Q: What does DFT-r2SCAN give for Sr₂HfSiO₆ (No. 225)?
A: The K0 is 203 GPa.

Task: estimate the DFT-r2SCAN result for NaMnW₂O₈ (No. 2).
Answer: shear modulus 49 GPa and Young's modulus 124 GPa

Q: What does BEEF-vdW give for SrSmTl₂ (No. 123)?
A: The ΔHf is -0.31 eV/atom.

Task: estimate the DFT-r2SCAN result for the (21-31) surface of Pd3AuBi2Sb6 (R-3).
Answer: γ_surf 0.70 J/m2

Q: What does r2SCAN+rVV10 give for HoErTaB6 (P-6m2) (remark: 4f moments left out)?
A: The magnetization M is 0.00 μB per atom.

Q: What does DFT-r2SCAN give for barium aluminum niobate (No. 186)?
A: The ΔHf is -3.22 eV/atom.

Q: What does DFT-r2SCAN give for ZnSnTeO₆ (No. 149)?
A: The theoretical Eg^dir is 2.31 eV.

Task: estimate the DFT-PBEsol result for MgHfN₂ (No. 166).
Answer: ΔHf -1.54 eV/atom

Task: estimate the DFT-HSE06 result for TlGa₃N₄ (No. 121).
Answer: ΔHf -0.11 eV/atom

Q: What does DFT-r2SCAN give for CaNi₁₀Zn₁₉ (No. 2)?
A: The density is 7.79 g/cc, the cohesive energy Ec is 2.73 eV/atom and the N(EF) is 0.344 per eV per atom.

Q: What does DFT-r2SCAN give for Be3ZnPo4 (P3m1)?
A: The electronic dielectric permittivity εel (r2SCAN meta-GGA) is 8.74.

Q: What does DFT-r2SCAN give for NiHf₁₅O₃₂ (No. 1)?
A: The magnetization M is 0.00 μB per atom.